Calculated properties

| Formula | Symmetry | Theory | Result |
|---|---|---|---|
| GaAlP2 | R3m | DFT-r2SCAN | bulk over shear modulus 1.64; longitudinal sound speed 7.08 km/s; transverse sound speed 4.11 km/s; mean sound speed 4.56 km/s; Debye temperature 496 K; minimum lattice thermal conductivity 1.1 W/(m K) |
| orthorhombic Os2NiCaO8 | Cmmm | r²SCAN+U | field gradient Vzz (Ca) 2.07 ×10²¹ V/m²; field gradient's asymmetry (Ca) 0.89; quadrupole coupling size (Ca) 2.04 MHz; highest NQR line (Ca) 0.400 MHz; field gradient Vzz (Ni) -1.19 ×10²¹ V/m²; field gradient's asymmetry (Ni) 0.30 |